{"formula": "gas-phase reaction of Ti(N(CH3)2)4 with Si2H6 to form Ti(N(CH3)2)3(SiH3) and SiH3N(CH3)2", "xc": "transition-state theory with Eckart tunneling on r²SCAN-D4//ωB97X-D3(BJ)", "remark": "not checked against measurements; part of the path wasn't followed, so the barrier may be higher", "log10(k∞/cm³ molecule⁻¹ s⁻¹) at 100 °C": -29.6, "log10(k∞/cm³ molecule⁻¹ s⁻¹) at 200 °C": -26.9, "log10(k∞/cm³ molecule⁻¹ s⁻¹) at 300 °C": -25.0, "log10(k∞/cm³ molecule⁻¹ s⁻¹) at 400 °C": -23.6}
{"formula": "gas-phase reaction Al(CH3CH(CH3)O)(CH3)2 + SiH3NHSiH3 → Al(CH3CH(CH3)O)(N(SiH3)2)(CH3) + CH4", "case": "second reactant: a molecular model of an imide bridge; surface modeled: silicon nitride", "xc": "transition-state theory with Eckart tunneling on r²SCAN-D4//ωB97X-D3(BJ)", "remark": "not checked against measurements", "log10(k∞/cm³ molecule⁻¹ s⁻¹) at 100 °C": -17.4, "log10(k∞/cm³ molecule⁻¹ s⁻¹) at 200 °C": -17.2, "log10(k∞/cm³ molecule⁻¹ s⁻¹) at 300 °C": -17.1, "log10(k∞/cm³ molecule⁻¹ s⁻¹) at 400 °C": -16.9}
{"formula": "gas-phase ligand exchange Cu(acac)2 + AlH(CH3)2 → CuH(acac) + Al(acac)(CH3)2", "case": "acac: acetylacetonate", "xc": "transition-state theory with Eckart tunneling on PW6B95-D3(BJ)//ωB97X-D3(BJ)", "remark": "not checked against measurements; in ωB97M-V at 300 °C it's limited by collisions, so only an upper bound; overstated, as the saddle lies below the reactants", "log10(k∞/cm³ molecule⁻¹ s⁻¹) at 100 °C": -9.5, "log10(k∞/cm³ molecule⁻¹ s⁻¹) at 200 °C": -9.4, "log10(k∞/cm³ molecule⁻¹ s⁻¹) at 300 °C": -9.4, "log10(k∞/cm³ molecule⁻¹ s⁻¹) at 400 °C": -9.4}
{"formula": "gas-phase oxidative addition of SiH2Cl2 to Mo(CO)5 to form MoH(SiHCl2)(CO)5", "xc": "transition-state theory with Eckart tunneling on PBE0-D3(BJ)//ωB97X-D3(BJ) (ωB97X-V for some structures)", "remark": "the same calculation in ωB97M-V missed its lab check on rates; in ωB97M-V at 300 °C it's limited by collisions, so only an upper bound; overstated, as the saddle lies below the reactants; may be far slower at low pressure; another path may be far faster", "log10(k∞/cm³ molecule⁻¹ s⁻¹) at 100 °C": -9.6, "log10(k∞/cm³ molecule⁻¹ s⁻¹) at 200 °C": -9.5, "log10(k∞/cm³ molecule⁻¹ s⁻¹) at 300 °C": -9.6, "log10(k∞/cm³ molecule⁻¹ s⁻¹) at 400 °C": -9.8}
{"formula": "gas-phase formation of BBr2Cl and HBr from BBr3 and HCl by protonolysis", "xc": "transition-state theory with Eckart tunneling on CCSD(T)//ωB97X-D3(BJ)", "remark": "the same calculation in ωB97M-V missed its lab check on rates; its basis overbinds saddles with such heavy atoms, so the barrier is probably too low", "log10(k∞/cm³ molecule⁻¹ s⁻¹) at 100 °C": -25.6, "log10(k∞/cm³ molecule⁻¹ s⁻¹) at 200 °C": -22.9, "log10(k∞/cm³ molecule⁻¹ s⁻¹) at 300 °C": -21.1, "log10(k∞/cm³ molecule⁻¹ s⁻¹) at 400 °C": -19.8}
{"formula": "abstraction SiHCl3(g) + H(g) → SiCl3(g) + H2(g)", "xc": "transition-state theory with Eckart tunneling on r²SCAN-D4//ωB97X-D3(BJ)", "log10(k∞/cm³ molecule⁻¹ s⁻¹) at 100 °C": -9.3, "log10(k∞/cm³ molecule⁻¹ s⁻¹) at 200 °C": -9.5, "log10(k∞/cm³ molecule⁻¹ s⁻¹) at 300 °C": -9.6, "log10(k∞/cm³ molecule⁻¹ s⁻¹) at 400 °C": -9.6}
{"formula": "bimolecular gas-phase insertion step SiH2 + Ti(CH3)Cl3 → Ti(SiH2CH3)Cl3", "xc": "transition-state theory with Eckart tunneling on PBE0-D3(BJ)//ωB97X-D3(BJ)", "remark": "the same calculation in ωB97M-V missed its lab check on rates; overstated, as the saddle lies below the reactants; may be far slower at low pressure", "log10(k∞/cm³ molecule⁻¹ s⁻¹) at 100 °C": -12.1, "log10(k∞/cm³ molecule⁻¹ s⁻¹) at 200 °C": -12.3, "log10(k∞/cm³ molecule⁻¹ s⁻¹) at 300 °C": -12.4, "log10(k∞/cm³ molecule⁻¹ s⁻¹) at 400 °C": -12.5}
{"formula": "reaction of VOCl3 with Si2H6 to form VO(SiH3)Cl2 and SiH3Cl in the gas phase", "xc": "transition-state theory with Eckart tunneling on CCSD(T)//ωB97X-D3(BJ)", "remark": "not checked against measurements; its basis overbinds saddles with such heavy atoms, so the barrier is probably too low", "log10(k∞/cm³ molecule⁻¹ s⁻¹) at 100 °C": -35.5, "log10(k∞/cm³ molecule⁻¹ s⁻¹) at 200 °C": -31.1, "log10(k∞/cm³ molecule⁻¹ s⁻¹) at 300 °C": -28.2, "log10(k∞/cm³ molecule⁻¹ s⁻¹) at 400 °C": -26.1}
{"formula": "the gas-phase ligand exchange Cu(dmap)2 + AlH3 → CuH(dmap) + AlH2(dmap)", "case": "dmap: 1-dimethylamino-2-propoxide", "xc": "transition-state theory with Eckart tunneling on ωB97M-V//ωB97X-D3(BJ)", "remark": "not checked against measurements; in ωB97M-V at 300 °C it's limited by collisions, so only an upper bound; overstated, as the saddle lies below the reactants; the pair may be trapped as a complex", "log10(k∞/cm³ molecule⁻¹ s⁻¹) at 100 °C": -9.4, "log10(k∞/cm³ molecule⁻¹ s⁻¹) at 200 °C": -9.3, "log10(k∞/cm³ molecule⁻¹ s⁻¹) at 300 °C": -9.3, "log10(k∞/cm³ molecule⁻¹ s⁻¹) at 400 °C": -9.2}
{"formula": "gas-phase conversion of Rh(acac)(cod) to RhH(SiHCl2)(acac)(cod) via oxidative addition of SiH2Cl2", "case": "acac: acetylacetonate, cod: 1,5-cyclooctadiene", "xc": "transition-state theory with Eckart tunneling on r²SCAN-D4//ωB97X-D3(BJ)", "remark": "the same calculation in ωB97M-V missed its lab check on rates; may be far slower at low pressure", "log10(k∞/cm³ molecule⁻¹ s⁻¹) at 100 °C": -16.4, "log10(k∞/cm³ molecule⁻¹ s⁻¹) at 200 °C": -16.3, "log10(k∞/cm³ molecule⁻¹ s⁻¹) at 300 °C": -16.2, "log10(k∞/cm³ molecule⁻¹ s⁻¹) at 400 °C": -16.2}
{"formula": "vapor-phase ligand metathesis of RuF5 with AlH3 giving RuHF4 and AlH2F", "xc": "transition-state theory with Eckart tunneling on r²SCAN-D4//ωB97X-D3(BJ)", "remark": "not checked against measurements; part of the path wasn't followed, so the barrier may be higher; overstated, as the saddle lies below the reactants; the pair may be trapped as a complex", "log10(k∞/cm³ molecule⁻¹ s⁻¹) at 100 °C": -9.4, "log10(k∞/cm³ molecule⁻¹ s⁻¹) at 200 °C": -9.3, "log10(k∞/cm³ molecule⁻¹ s⁻¹) at 300 °C": -9.3, "log10(k∞/cm³ molecule⁻¹ s⁻¹) at 400 °C": -9.5}
{"formula": "gas-phase reaction Al(CH3)3 + SiF(OSiH3)3 → Al(CH3)2F + Si(CH3)(OSiH3)3", "case": "second reactant: a molecular model of a fluoride; surface modeled: silica", "xc": "transition-state theory with Eckart tunneling on PW6B95-D3(BJ)//ωB97X-D3(BJ)", "remark": "not checked against measurements", "log10(k∞/cm³ molecule⁻¹ s⁻¹) at 100 °C": -22.2, "log10(k∞/cm³ molecule⁻¹ s⁻¹) at 200 °C": -20.9, "log10(k∞/cm³ molecule⁻¹ s⁻¹) at 300 °C": -19.9, "log10(k∞/cm³ molecule⁻¹ s⁻¹) at 400 °C": -19.2}